gaseous AlH(NMe3), name: hydrido(trimethylamine)aluminium | ωB97X-D3(BJ) | Hirshfeld charge on Al -0.02 e | q_Hirshfeld(terminal H on central Al) -0.23 e | Hirshfeld charge on the trimethylamine ligand 0.25 e
gaseous Al(OiPr)3⁺, doublet, cation of: triisopropoxoaluminium | ωB97X-D3(BJ) | Hirshfeld charge on Al 0.73 e | least positive Hirshfeld charge on one isopropoxo ligand -0.11 e | most positive Hirshfeld charge on one isopropoxo ligand 0.48 e | Hirshfeld spin density on Al 0.02 | lowest Hirshfeld spin population on one isopropoxo ligand 0.01 | highest Hirshfeld spin population on one isopropoxo ligand 0.95
gaseous AlF3(PMe3)⁻, doublet, in loosely held pieces, anion of: trifluoro(trimethylphosphine)aluminium | ωB97X-D3(BJ) (remark: the ion is at best metastable) | Hirshfeld charge on Al 0.19 e | least positive Hirshfeld partial charge among the fluorine atoms -0.38 e | most positive stockholder (Hirshfeld) charge of any F atom -0.36 e | Hirshfeld spin density on Al 0.85 | Hirshfeld ρ_s per F atom 0.05
gaseous AlBr3(NHMe2)⁺, doublet, cation of: tribromo(dimethylamine)aluminium | ωB97X-D3(BJ) | Hirshfeld charge on Al 0.41 e | least positive Hirshfeld partial charge among the bromine atoms -0.09 e | most positive stockholder (Hirshfeld) charge of any Br atom 0.10 e | Hirshfeld charge on the dimethylamine ligand 0.48 e | Hirshfeld spin density on Al 0.01 | lowest Hirshfeld spin population on a single Br atom 0.00
gaseous Al(vinyl)Cl, name: chloro(vinyl)aluminium | ωB97X-D3(BJ) | Hirshfeld charge on Al 0.40 e | Hirshfeld charge on the vinyl group -0.17 e | Hirshfeld charge on Cl -0.23 e | Hirshfeld spin density on Al 0.79 | Hirshfeld spin population on the ethenyl ligand 0.13 | Hirshfeld spin density on Cl 0.08
gaseous AlMe3(PH3)⁻, doublet, anion of: trimethyl(phosphine)aluminium | ωB97X-D3(BJ) (remark: the ion is at best metastable) | Hirshfeld charge on Al 0.35 e | Hirshfeld charge q(CH3) of each methyl ligand -0.33 e | phosphine Hirshfeld charge -0.38 e | Hirshfeld spin density on Al 0.16 | Hirshfeld spin population ρ_spin of each coordinated methyl group 0.04 | Hirshfeld spin population of the coordinated phosphine 0.77
gaseous AlHMe2, name: hydridodimethylaluminium (DMAH) | ωB97X-D3(BJ) | Hirshfeld charge on Al 0.56 e | q_Hirshfeld(terminal H on central Al) -0.17 e | Hirshfeld charge q(CH3) of each methyl ligand -0.19 e
gaseous AlMe3(SMe2), name: (dimethyl sulfide)trimethylaluminium | ωB97X-D3(BJ) | Hirshfeld charge on Al 0.40 e | Hirshfeld charge q(CH3) of each methyl ligand -0.24 e | Hirshfeld charge on the dimethyl sulfide ligand 0.32 e
gaseous Al(nPr)Cl, name: chloro(propyl)aluminium | ωB97X-D3(BJ) | Hirshfeld charge on Al 0.37 e | Hirshfeld charge on the propyl ligand -0.14 e | Hirshfeld charge on Cl -0.23 e | Hirshfeld spin density on Al 0.75 | Hirshfeld spin population on the propyl ligand 0.17 | Hirshfeld spin density on Cl 0.08
gaseous AlCl2⁺, singlet, cation of: aluminium dichloride | ωB97X-D3(BJ) | Hirshfeld charge on Al 0.96 e | Hirshfeld charge on each Cl atom 0.02 e
gaseous AlH(OH2)⁺, doublet, cation of: aquahydridoaluminium | ωB97X-D3(BJ) | Hirshfeld charge on Al 0.69 e | q_Hirshfeld(terminal H on central Al) -0.08 e | Hirshfeld charge on the aqua ligand 0.39 e | Hirshfeld spin density on Al 0.81 | unpaired spin population on the terminal H of the central Al from Hirshfeld analysis 0.14 | Hirshfeld spin population on the aqua ligand 0.05
gaseous AlH(NMe2), name: (dimethylamido)hydridoaluminium | ωB97X-D3(BJ) | Hirshfeld charge on Al 0.34 e | q_Hirshfeld(terminal H on central Al) -0.15 e | net Hirshfeld charge on the dimethylamide ligand -0.19 e | Hirshfeld spin density on Al 0.81 | unpaired spin population on the terminal H of the central Al from Hirshfeld analysis 0.10 | Hirshfeld ρ_spin(NMe₂) 0.08
gaseous Al(SiH3)Cl2⁻, doublet, anion of: dichloro(silyl)aluminium | ωB97X-D3(BJ) | Hirshfeld charge on Al 0.04 e | Hirshfeld (stockholder) charge q on the silyl ligand -0.32 e | Hirshfeld charge on each Cl atom -0.36 e | Hirshfeld spin density on Al 0.71 | SiH3 group spin population (Hirshfeld) 0.15 | Hirshfeld ρ_s per Cl atom 0.07
gaseous Al(CF3)Cl2, name: dichloro(trifluoromethyl)aluminium | ωB97X-D3(BJ) | Hirshfeld charge on Al 0.57 e | Hirshfeld charge on the CF₃ group -0.23 e | Hirshfeld charge on each Cl atom -0.17 e
gaseous AlMe(AsH3), name: (arsine)(methyl)aluminium | ωB97X-D3(BJ) | Hirshfeld charge on Al 0.13 e | net Hirshfeld charge on the Me ligand -0.26 e | Hirshfeld charge on the arsine ligand 0.13 e